Computed values

[binary-encounter-Bethe (BEB) theory on Hartree-Fock orbitals with an ωB97M-V threshold] gaseous ZnMe(NiPr2), name: (diisopropylamido)(methyl)zinc (remark: not checked against measurements): electron-impact ionization rate coefficient (Maxwellian electrons, kT = 2 eV) = 8.2e-16 m³/s, electron-impact ionization rate coefficient (Maxwellian electrons, kT = 3 eV) = 5.2e-15 m³/s, electron-impact ionization rate coefficient (Maxwellian electrons, kT = 5 eV) = 3.1e-14 m³/s, electron-impact ionization rate coefficient (Maxwellian electrons, kT = 10 eV) = 1.6e-13 m³/s
[r2SCAN] amorphous InGaZnO4, Ga atom (bonded to 4 O; 2.82 Å from the defect) at an O vacancy holding one H (charge -1; as H on metal; the missing O was bonded to 1 In, 1 Ga and 2 Zn; nearest metals Ga at 1.7 Å, Zn at 2.0 Å, Zn at 2.4 Å, In at 3.1 Å and Ga at 3.2 Å) (remark: such values missed their lab check; a learned potential made the glass; it may ionize in a larger cell; metals trap two of the electrons, and in HSE06 such forms are almost never as stable as charge +1): quadrupole coupling C_Q of ⁷¹Ga = -16.8 MHz, field-gradient asymmetry η = 0.56
[transition-state theory on r2SCAN+rVV10] pristine W(110), reaction [C2H5O]* + Hf(NEtMe)4 → NEtMe* + [C2H5O]Hf(NEtMe)3 (Hf(NEtMe)4 = tetrakis(ethylmethylamido)hafnium) at a full inhibitor layer of ethanol (bound by EtOH → C2H5O* + ½ H2; 6.7 per nm²), less one molecule per cell,, 10 Pa gas pressure, 1.48 nm² cell (remark: not checked against measurements; an inhibitor lifts off the surface, over an unknown barrier; from a constrained structure, not a true saddle; the reference layer relaxed to a lower form; with estimated vibrations): log10 of the prefactor of the reaction from the adsorbed state in s⁻¹ (250 °C) = 9.4, log10 of the rate constant of the reaction from the adsorbed state in s⁻¹ (250 °C) = -21.0
[r2SCAN] a-In–Ga–Zn–O with cation ratio In:Ga:Zn = 1:1:4, O atom (bonded to 1 Ga and 2 Zn; 2.73 Å from the defect) at an O vacancy holding two H (charge +2; as one H on metal and a hydroxyl; the missing O was bonded to 4 Zn; nearest metals Zn at 2.0 Å, Zn at 2.3 Å, Zn at 2.3 Å, Zn at 2.3 Å and Zn at 3.5 Å) (remark: such values missed their lab check; a learned potential made the glass): quadrupole coupling C_Q of ¹⁷O = 4.76 MHz, field-gradient asymmetry η = 0.59
[r2SCAN+rVV10] clean Ru(0001) surface after uptake of 4.0 H atoms/nm², reaction 1/2 H2(g) → H(surface), 0.76 nm² slab cell (remark: this method missed its lab check): mean reaction energy (from zero up to this coverage) = -0.72 eV, mean reaction energy (from 1.3 per nm² up to this coverage) = -0.72 eV
[scalar-relativistic r2SCAN] two-atom system of uncharged C and Sb in free space, lowest-energy state found, classical scattering from the repulsive branch, C incident on Sb at rest, as a function of laboratory energy (remark: not checked against measurements): nuclear stopping cross section (at 110 eV) = 51.5 eV Å², nuclear stopping cross section (at 330 eV) = 87.4 eV Å², nuclear stopping cross section (at 1099 eV) = 139 eV Å², nuclear stopping cross section (at 3296 eV) = 181 eV Å²
[r2SCAN+rVV10] amorphous SiO2 with 4.1 OH per nm², N atom (in C6H6N; bonded to H and C, and to Si of the surface) of the adsorbed product of the step OH* + aniline → NHPh* + H2O, coverage 0.69 per nm² (remark: one small patch, and a learned potential made the glass; the surface is metastable, as it has a lower form; the product may have lower forms): bond length N-H = 1.01 Å, bond length N-C = 1.40 Å, bond length N-Si (to the surface) = 1.71 Å, height above the adsorbate-free surface's top heavy atom = -0.2 Å
[r2SCAN+rVV10//rev-vdW-DF2] SiH2CH3* → CH3* + SiH2* on Cu(111) (remark: not checked against measurements): reaction energy (each species adsorbed separately) = 0.83 eV